DFT results

Q: What does r²SCAN+rVV10 give for the reaction Si-C + HBr → Si-Br + H-C of one molecule with one Si-C bond in a-SiC:H with 42 at.% H (modeled as Si40C44H60) (at one 1.9 Å bond picked for a low transition state, with the attacked Si bonded to 4 C, and the leaving C to 4 Si at angles of 84°, 104° and 136° to the bond, with the molecule beside it, before it reacts) (remark: the glass is a bond-switching model; the molecule is no longer intact at the start)?
A: The Bader charge of the attacked Si is 2.77 e, the Bader charge of the leaving C is -2.33 e, the Bader charge of the molecule's Br is -0.67 e and the Bader charge of the transferred H is 0.19 e.